DFT results

r2SCAN predicts that hexagonal Mn3Sn (space group P63/mmc) has a mass per unit volume of 7.13 g/cm3, an energy above the convex hull of competing phases of 17 meV atom⁻¹, an E_coh of 3.28 eV per atom and a total density of states (TDOS) at EF of 0.73 per eV per atom. r2SCAN+rVV10 predicts that InClF₂ (space group P1̄) has a mass per unit volume of 3.91 g/cm3, an energy above the convex hull of competing phases of 51 meV atom⁻¹ and an E_coh of 3.76 eV per atom. HSEsol gives Mg₃₁BeSe₃₂ (space group P4̄3m) a mass per unit volume of 3.34 g/cm3 and an energy above the convex hull of competing phases of 37 meV atom⁻¹. r2SCAN gives Na₂NbSbO₆ (space group R3) a mass per unit volume of 4.58 g/cm3, an energy above the convex hull of competing phases of 44 meV atom⁻¹ and an E_coh of 5.04 eV per atom. r2SCAN gives Lu₃Ti₂Pt₃ (space group P6₃/mcm) a mass per unit volume of 12.72 g/cm3, an energy above the convex hull of competing phases of 39 meV atom⁻¹, an E_coh of 5.96 eV per atom and a total density of states (TDOS) at EF of 0.79 per eV per atom. r2SCAN gives La3Co4Si3BI (space group Imm2) a mass per unit volume of 6.20 g/cm3, an energy above the convex hull of competing phases of 57 meV atom⁻¹, an E_coh of 5.04 eV per atom and a total density of states (TDOS) at EF of 0.44 per eV per atom. r2SCANh gives CaLa15ThIr15O48 (space group P1) a mass per unit volume of 9.79 g/cm3. r2SCAN gives BeAl₂O₄ (space group Pmma) a mass per unit volume of 3.69 g/cm3, an energy above the convex hull of competing phases of 78 meV atom⁻¹ and an E_coh of 6.35 eV per atom. In the lab, BeAl2O4 (olivine, Pnma) shows a density of 3.72 g/cm³ (298 K, X-ray). r2SCAN+rVV10 gives PbGd₄Se₃ (space group I4/mmm) a mass per unit volume of 8.48 g/cm3, an energy above the convex hull of competing phases of 3 meV atom⁻¹, an E_coh of 5.27 eV per atom and a total density of states (TDOS) at EF of 0.38 per eV per atom. r2SCAN predicts that chalcopyrite ZnSiP2 (space group I-42d) has a mass per unit volume of 3.41 g/cm3 and an E_coh of 3.63 eV per atom. In experiments on ZnSiP2 (I-42d), the density is 3.39 g/cm³ (X-ray). r2SCAN+rVV10 gives defect chalcopyrite ZnAl₂Te₄ a mass per unit volume of 4.91 g/cm3, an energy above the convex hull of competing phases of -24 meV atom⁻¹ and an E_coh of 3.29 eV per atom. Measurements on it find a density of 4.95 g/cm³ (defect chalcopyrite, structure assignment uncertain). r2SCAN+rVV10 gives NaSnN (space group P3m1) a mass per unit volume of 5.00 g/cm3 and an E_coh of 3.36 eV per atom.